Within MS2, beta-RuP4 [P-1] is found to have a formation energy from the elements of -0.5 eV/atom.